First-principles data

Mg2Al3GaS4Se4 (P1) / PBEsol / static dielectric constant κ 8.1